Simulation summary

Crystal, Symmetry, Case, Functional, Remark, Result
Si4Ge3C, P-43m, -, WC, -, density of states within about 0.4 eV of the Fermi level 0.097 states/eV per atom
ScAgSn, P-62m, -, LDA, -, density of states within about 0.4 eV of the Fermi level 0.328 states/eV per atom
BaTa3O6, R3m, "point defect Hf_Ta, with 16.7% hafnium", PBEsol, -, density of states within about 0.4 eV of the Fermi level 0.339 states/eV per atom
Li6ZnGa2, C2/m, -, AM05, -, density of states within about 0.4 eV of the Fermi level 0.362 states/eV per atom
MgAl4, P-1, "Zn substituting for Mg, 1 in 7", PBE+D3(BJ), -, density of states within about 0.4 eV of the Fermi level 0.377 states/eV per atom
Si4GeC3, Pm, -, GFN1-xTB (tight binding), -, density of states within about 0.4 eV of the Fermi level 0.111 states/eV per atom; energy of mixing from SiGe and SiC in the Ama2 structure -162.4 meV/atom
Fe2B, I4/mcm, "neutral point defect v_Fe, 24 atoms/cell", r²SCAN, -, density of states within about 0.4 eV of the Fermi level 0.471 states/eV per atom; spin polarisation near the Fermi level -32.01 %; net spin moment of the cell 33.45 μB; largest spin moment on one atom 2.555 μB
ordered Al0.5Ga0.5As, P4/mmm, "point defect Zn_Al, 1 out of 8", RPBE, -, density of states within about 0.4 eV of the Fermi level 0.485 states/eV per atom
TiVC2, R-3m, "neutral point defect C_i, 28 atoms/cell", r²SCAN, -, density of states within about 0.4 eV of the Fermi level 0.342 states/eV per atom
ordered W0.125Mo0.875N, Cm, "neutral point defect v_Mo (site 4 of 5), 32 atoms/cell", LDA, -, density of states within about 0.4 eV of the Fermi level 0.430 states/eV per atom
TaRu, R-3m, -, r²SCAN, -, density of states within about 0.4 eV of the Fermi level 0.937 states/eV per atom
CuGaO2, -, "point defect F_O (site 3 of 4) in a sheet, with 6.25% fluorine", PBEsol, -, density of states within about 0.4 eV of the Fermi level 0.240 states/eV per atom
Hf4CN3, Pm-3m, "neutral point defect v_Hf (next to 6 N), 32 atoms/cell", PBE, -, density of states within about 0.4 eV of the Fermi level 0.222 states/eV per atom
NbSnS2Se2, P3m1, "point defect Fe_Nb, 1 out of 4", rev-vdW-DF2, doubtful, density of states within about 0.4 eV of the Fermi level 0.293 states/eV per atom
BaPtZnGa, R3m, "neutral point defect Ga_Pt, 32 atoms/cell", PBEsol, doubtful, density of states within about 0.4 eV of the Fermi level 0.545 states/eV per atom
rock salt NbC, -, "point defect N_C, with 12.5% nitrogen", PBEsol, -, density of states within about 0.4 eV of the Fermi level 0.332 states/eV per atom
Si2CGe, P6_3mc, "neutral point defect Si_C, 32 atoms/cell", LDA, -, density of states within about 0.4 eV of the Fermi level 0.158 states/eV per atom
TaSi4C5, P3m1, "As substituting for C (site 5 of 5), 1 in 20", GFN1-xTB (tight binding), -, density of states within about 0.4 eV of the Fermi level 0.233 states/eV per atom
gray As, R-3m, "neutral As vacancy, 32-atom cell", LDA, -, density of states within about 0.4 eV of the Fermi level 0.259 states/eV per atom
Rh3Al, P6_3/mmc, "point defect Cd_Al, 1 out of 6", rSCAN, -, density of states within about 0.4 eV of the Fermi level 0.884 states/eV per atom
TiPtSe2Te2, Pm, -, r²SCAN+rVV10, -, density of states within about 0.4 eV of the Fermi level 0.221 states/eV per atom
CoNiSi4, P4/mmm, -, r²SCAN, -, density of states within about 0.4 eV of the Fermi level 0.176 states/eV per atom
A15 Nb3Ga, -, "neutral point defect H_i, 32 atoms/cell", r²SCAN, -, density of states within about 0.4 eV of the Fermi level 1.106 states/eV per atom
GeAlAsSe, P4/mmm, "neutral As-on-Ge antisite, 32-atom cell", PBE, -, density of states within about 0.4 eV of the Fermi level 0.238 states/eV per atom
HfTaSe4, -, "point defect Bi_Se (next to 2 Hf and 1 Ta) in a sheet, with 12.5% bismuth", LDA, -, density of states within about 0.4 eV of the Fermi level 0.414 states/eV per atom
ordered Ge0.625Sn0.375, Pm, "point defect Ga_Sn (site 3 of 3), with 16.7% gallium", r²SCAN, -, density of states within about 0.4 eV of the Fermi level 0.150 states/eV per atom
MoVSTe3, P3m1, "neutral point defect Va_Te (site 2 of 3), 24 atoms/cell", rVV10, "doubtful: the average over energy may be far from the value at the Fermi level itself, and can even change the other way", density of states within about 0.4 eV of the Fermi level 0.469 states/eV per atom
MnP-type NiSi, -, "neutral point defect v_Ni, 32 atoms/cell", PBE, -, density of states within about 0.4 eV of the Fermi level 0.300 states/eV per atom
TiMoS2Se2, P-6m2, "neutral point defect Mo_Ti, 24 atoms/cell", LDA, -, density of states within about 0.4 eV of the Fermi level 0.438 states/eV per atom
Hf5VC2N4, Cm, "point defect Ti_Hf (site 3 of 5), 1 out of 15", PBEsol, -, density of states within about 0.4 eV of the Fermi level 0.315 states/eV per atom; spin polarisation near the Fermi level 0.80 %; net spin moment of the cell 1.274 μB; largest spin moment on one atom 0.912 μB
ZrCuSi2, P4/nmm, "neutral B interstitial, under -1% of biaxial strain in the (001) plane (on the ordered crystal's own axes), 32-atom cell", r²SCAN, -, density of states within about 0.4 eV of the Fermi level 0.225 states/eV per atom
TlPb, R-3m, "point defect Ga_Tl, with 6.25% gallium", optB88-vdW, -, density of states within about 0.4 eV of the Fermi level 0.433 states/eV per atom